fluorinated anatase TiO2 (101) with 5.2 terminal F per nm² plus 5.2 bridging F per nm², C atom (bonded to H, N and C; one of 2 alike) of intact adsorbed pyridine, coverage = 0.86/nm2; HSE06 ΔSCF on r²SCAN+rVV10 geometries (remark: its lab check passed, but had no case like this); core-level C 1s binding energy (from the vacuum level of the adsorbate-free surface, calibrated to one measured line) 292.29 eV
regular Al-O bond near the interface of Al2O3 on Ge(001), 0.9 Å into the amorphous Al2O3 from interface 1, the upper (001) face of Ge against Al2O3, total charge 0, reaction: Al-O + HF → Al-F + H-O; RPBE (remark: one path at one site in one model; not checked against measurements); energy of the initial state relative to the neutral site alone and HF in the gas 0.09 eV
trivalent silicon center (three Si-Si back bonds) plus added chlorine near the (001) Si/HfSiO4 boundary, depth 0.6 Å in the Si, lower (001) face against HfSiO4, interface 2; HSE06 (remark: one site in one model; the site was built around H, so may be tight; a lower structure may be missing; not checked against measurements); passivation reaction energy (negative if exothermic) exchanging atoms with Cl2 molecules (Fermi level at mid-gap of Si) -2.51 eV; passivation reaction energy (negative if exothermic) from HCl, releasing 1/2 H2 (Fermi level at mid-gap of Si) -1.53 eV
aqueous oxidation of the Si-Si bond of Si(OH)-Si at a corner of a ten-atom cage cut from silicon and capped with H, as on a (111) face (a cluster model of silicon) by H2SO5, +3 explicit H2O, [preassociated etchant] = 1 M, stepwise oxidation; LC-ωPBE-D3(BJ)/SMD//B3LYP-D4 (remark: this method missed its lab check; in ωB97M-V/SMD it lies below a neighboring minimum, so is no barrier from that side); Gibbs energy of the first transition state relative to the separated reactants (Si-O forms and 2 H transfers, 25 °C) 81.3 kJ/mol
hydroxylated bixbyite In2O3(111), with 3.4 bridging OH per nm², adsorbed product of the step O-H* + GaEt3 → O-GaEt2* + C2H6, coverage 0.56 per nm²; r²SCAN on r²SCAN+rVV10 geometries (remark: the product may have lower forms); shift of the vacuum level by the adsorbate (relative to the adsorbate-free surface) 0.39 eV
protonolysis reaction TiI4(g) + HBr(g) → TiBrI3(g) + HI(g); ωB97X-D3(BJ); Ti-Br distance (new bond in the first product) 2.30 Å; Ti-Br Mayer bond order (new bond in the first product) 1.24; Hirshfeld charge on the Ti in the first product 0.20 e; H-I distance (new bond in the second product) 1.61 Å; H-I Mayer bond order (new bond in the second product) 0.99
CH on Se's site in free-standing monolayer 1T-HfSe2; rev-vdW-DF2 (remark: a shallow level, mostly set by the cell's size; depends on the cell's size; such values missed their lab check); transition level above valence band (0/-1) 0.18 eV; transition level below conduction band (0/-1) 0.39 eV; transition level relative to the vacuum level (0/-1) -5.52 eV
adsorbed COOH on the iridium (211) surface already bearing 1.6 methylcyclopentadienyl groups per square nanometer, lateral cell area: 1.82 nm²; r²SCAN+rVV10//rev-vdW-DF2 (remark: the same calculation in rev-vdW-DF2 missed its lab check on clean surfaces; the clean surface's cell may differ in width); change in adsorption energy from the clean surface (positive if weaker) -0.01 eV
Mo on the Si site at the (101) twin boundary in MnP-type NiSi, solute swapped for a Si atom 3.2 Å from the plane of the boundary, one per 1.01 nm² of boundary area; r²SCAN (remark: not checked against measurements); segregation energy from a substitutional site in bulk NiSi (negative if bound) -0.26 eV
the reaction MoHCp2* → MoH(Cp)* + (Cp)* on Mo/Si-terminated tetragonal MoSi2(110); rev-vdW-DF2 (remark: this method missed its lab check); activation barrier from the adsorbed reactant 0.48 eV
NaCl-type BaO with 1 Mg substituted for Ba per 16 formula units, equilibrium R3m lattice, pseudocubic axes a, b, c from shortest to longest; PBEsol on r²SCAN+rVV10 geometries (remark: not checked against measurements); mean Born effective charge of Ba along a 2.72 e; mean Born effective charge of Ba along b 2.72 e; mean Born effective charge of Ba along c 2.72 e; mean Born effective charge of Mg along a 1.89 e; mean Born effective charge of Mg along b 1.89 e; mean Born effective charge of Mg along c 1.89 e
MoN (Pnma), Rh migration by the vacancy mechanism, on Mo's site, paired with a vacancy of Mo, axes b < c < a; PBEsol on r²SCAN geometries (remark: not checked against measurements; the perfect host can distort, which makes this less sure; activation energies built on it missed their lab check); migration barrier (along [010]) 3.05 eV; upper bound on the migration barrier (within the (100) plane) 3.29 eV; upper bound on the migration barrier (in all three dimensions) 3.29 eV; top of the highest hop in which the guest moves (above the lowest guest-vacancy pair) 1.75 eV
HfZrO4 (Pc), Ag on Hf's site, polar orthorhombic phase, Hf and Zr in alternate (001) planes, charge -2, spin 1/2, about C1 symmetry, nucleus: Zr with 7 O at 2.05 to 2.24 Å, 3.44 Å from the atom with the most spin; DD-PBE0 on HSE06 geometries (remark: not checked against measurements); quadrupole coupling eQVzz/h of ⁹¹Zr -19.1 MHz
gaseous Mo(CO)5(SMe2)⁻, in loosely held pieces, anion of: pentacarbonyl(dimethyl sulfide)molybdenum; ωB97M-V//ωB97X-D3(BJ); ground-state spin multiplicity 2
wurtzite-type GaN with beryllium substituted on 4.17% and hafnium on 4.17% of the cation sites, zero external stress, random alloy modelled by one Ga44Be2Hf2N48 SQS; r²SCAN+rVV10 (remark: this method missed its lab check); optical permittivity perpendicular to c 5.44; optical permittivity along c 5.62
the gas-phase protolysis ZrF3I + HI → ZrF2I2 + HF; transition-state theory with Eckart tunneling on PBE0-D3(BJ)//ωB97X-D3(BJ) (remark: the same calculation in ωB97M-V missed its lab check on rates); log10 of the rate constant in cm³ molecule⁻¹ s⁻¹ (100 °C, high-pressure limit) -17.3; log10 of the rate constant in cm³ molecule⁻¹ s⁻¹ (200 °C, high-pressure limit) -16.4; log10 of the rate constant in cm³ molecule⁻¹ s⁻¹ (300 °C, high-pressure limit) -15.8; log10 of the rate constant in cm³ molecule⁻¹ s⁻¹ (400 °C, high-pressure limit) -15.4
hydroxylated (0001) surface of α-Al2O3 at a bridging OH coverage of 15.3 nm⁻², band of the O-H stretch of weakly hydrogen-bonded OH bonded to two Al (one mode per cell) at the reacting site before the step O-MoCl4* + H2O → O-MoCl3(OH)* + HCl (earlier: MoCl5 binds at O-H and loses Cl as HCl), A_cell = 1.4 nm²; r²SCAN+rVV10 (remark: such values missed their lab check in r2SCAN+rVV10); harmonic wavenumber 3729 cm-1; harmonic wavenumber with D in place of H 2718 cm-1
amorphous InGaZnO_x (In/Ga/Zn molar ratio 2/1/2), O atom (bonded to 2 In, 1 Ga and 1 Zn; 3.42 Å from the defect) at interstitial H (charge -1; as H on metal; nearest metals Zn at 1.6 Å, In at 1.9 Å, Ga at 3.4 Å, Zn at 3.5 Å and Zn at 3.5 Å); r²SCAN (remark: such values missed their lab check; a learned potential made the glass; usually not the lowest form at this charge; the sign means little, as η is near 1); quadrupole coupling C_Q of ¹⁷O -1.83 MHz; field-gradient asymmetry η 0.95
ligand release Al(CH3CH(CH2)CH3)Cl* → AlCl* + CH3CH(CH2)CH3* on the Al-terminated D023 ZrAl3(110) slab; harmonic transition-state theory on optB88-vdW//rev-vdW-DF2 (remark: the same calculation in rev-vdW-DF2 missed its lab check on barriers); log10 of the forward rate constant in s⁻¹ (200 °C) 6.1; log10 of the forward rate constant in s⁻¹ (300 °C) 7.2; log10 of the forward rate constant in s⁻¹ (400 °C) 7.9; log10 of the backward rate constant in s⁻¹ (300 °C, per site at unit coverages) 10.4
amorphous SiO2 surface with 4.1 OH groups per nm², band of the O-H stretch of OH bonded to Si (one mode per cell) at the reacting site after the step O-H* + (O)2Hf(C5H5)(NMe2)* → (O)3Hf(C5H5)* + HNMe2 (earlier: HfCp(NMe2)3 binds at O-H and loses NMe2 as HNMe2, then the grafted group loses NMe2 as HNMe2 to another O-H), A_cell = 1.5 nm²; PBEsol (remark: one small patch, and a learned potential made the glass; the product may have lower forms); mean length of the stretching bonds 0.972 Å
monoclinic HfO2 (P21/c), Te on O's site, charge -1, spin 1/2, on the O site with 3 Hf at a mean 2.08 Å, about C1 symmetry, nucleus: Hf with 7 O at 2.05 to 2.28 Å, 5.45 Å from the atom with the most spin; r²SCAN on HSE06 geometries (remark: hardly checked against measurements for such a metal; the orbital term is left out, and may be large; the isotropic part lacks core polarization); isotropic ¹⁷⁷Hf hyperfine coupling a 8.49 MHz; axial ¹⁷⁷Hf hyperfine coupling b (A∥ = a + 2b) -0.25 MHz
cristobalite-like GeSe2 (I-42d), Mo-for-Ge substitution; DD-RSH-CAM (remark: a charge may not be stable); lowest stable charge -3 e
Cu2O (Pn-3m), vacancy-Na pair (Va_Cu–Na_Cu), minimum-energy configuration at every charge state; r²SCAN (remark: not checked against measurements); lowest principal value of the elastic dipole (positive if it expands the crystal) (charge -1, Fermi level at the valence band top) -8.9 eV; middle principal value of the elastic dipole (positive if it expands the crystal) (charge -1, Fermi level at the valence band top) -6.1 eV; highest principal value of the elastic dipole (positive if it expands the crystal) (charge -1, Fermi level at the valence band top) -5.4 eV
WO2Cl2* → WO2Cl* + Cl* on Si-terminated tetragonal WSi2(112) with 14.5 preadsorbed Si atoms/nm², lateral cell area: 1.24 nm²; harmonic transition-state theory on r²SCAN+rVV10//rev-vdW-DF2 (remark: the same calculation in rev-vdW-DF2 missed its lab check on clean surfaces' barriers; the search may have missed a lower arrangement of the layer; may be too fast, as any rise to the separated fragments isn't counted); log10 of the reaction probability per collision from the gas (300 °C) 0.0
amorphous In-Ga oxide (In:Ga = 1:1), O atom (bonded to 2 In and 2 Ga at 1.94 to 2.21 Å) (the higher in coupling of 2 such), defect-free, quenched sample 8; r²SCAN with semicore states (remark: such values missed their lab check; a learned potential made the glass); quadrupole coupling C_Q of ¹⁷O 2.82 MHz
Si(110), with one H on each top Si atom, etch step (*Si)(*SiH)2SiF + HF(g) + NH3(g) → (*SiH)2SiF2 + *SiH + NH3(g) (HF breaking the Si-Si back bond, with NH3 as the proton's relay), 1.25 nm² cell; HSE06-D3(BJ)//r²SCAN+rVV10 with a ωB97M-V cluster correction (remark: r2SCAN+rVV10 missed its lab check on barriers; the saddle may be that of another motion); activation barrier (from the adsorbed state) 1.19 eV; transition-state energy (relative to the separated reactants) 0.33 eV; reverse barrier (from the adsorbed products) 1.53 eV; overall barrier (largest rise from any state to a later one, desorption included) 1.19 eV
amorphous InGaZnO_x (In/Ga/Zn molar ratio 2/3/1), O atom (bonded to 2 In and 1 Ga; 3.58 Å from the defect) at interstitial H (charge +1; as a hydroxyl; nearest metals Zn at 2.3 Å, Zn at 2.4 Å, Ga at 2.4 Å, Ga at 2.5 Å and In at 3.0 Å); LAK on r²SCAN geometries (remark: such values missed their lab check; a learned potential made the glass); quadrupole coupling C_Q of ¹⁷O 5.03 MHz
Si vacancy with added 3 H near the interface of pseudomorphic Si0.75Ge0.25 on Si(001), 3.4 Å deep in Si0.75Ge0.25, measured from interface 1; TASK (remark: one site in one model; one charge is only metastable; the same calculation in HSE06 missed its lab check); transition level above valence band of Si0.75Ge0.25 (+1/0) -0.16 eV
reaction SiN(CH3)2* + H* → HN(CH3)2* + Si* on Si/Ti-terminated Ti5Si3(0001); harmonic transition-state theory on rev-vdW-DF2 (remark: this method missed its lab check on barriers; the program warned about an electronic state; the saddle is only one stage's, and another may be higher; a much lower path may exist; DFT didn't follow the whole path); log10 of the forward rate constant in s⁻¹ (200 °C, per site at unit coverages) -11.6; log10 of the forward rate constant in s⁻¹ (300 °C, per site at unit coverages) -7.2; log10 of the forward rate constant in s⁻¹ (400 °C, per site at unit coverages) -4.1; log10 of the backward rate constant in s⁻¹ (300 °C, per site at unit coverages) 5.0
β-Ga2O3 (C2/m), Os-for-Ga substitution, at the Ga site with 6 O neighbors (average distance 2.00 Å), spin moment 3 μB in the +2 charge state and 2 μB in the +1 charge state; HISS; mass-weighted displacement ΔQ between the charge states (+2/+1) 1.53 amu^½ Å; largest displacement of an atom between the charge states (+2/+1) 0.10 Å
reaction RuH2(PF3)4* + H* -> RuH(PF3)4* + H2* on aluminum-terminated RuAl(100) precovered with 13.6 H/nm², lateral cell area: 1.61 nm²; r²SCAN+rVV10//rev-vdW-DF2 (remark: the same calculation in rev-vdW-DF2 missed its lab check on clean surfaces' barriers; the clean surface's value is doubtful; the clean surface's cell may differ in width); energy of the transition state less that on the clean surface, both relative to the gas -0.62 eV
wurtzite ZnO (P63mc), Cu on Zn's site next to Sn on Zn's site, charge +2, spin 1/2, about C1 symmetry, nucleus: O with 4 Zn at 1.96 to 1.98 Å, 4.88 Å from the atom with the most spin; HSE06; principal ¹⁷O hyperfine value (smallest in size) -0.83 MHz; principal ¹⁷O hyperfine value (middle in size) -0.85 MHz; principal ¹⁷O hyperfine value (largest in size) -2.78 MHz; core-polarization part of the isotropic ¹⁷O hyperfine coupling 0.47 MHz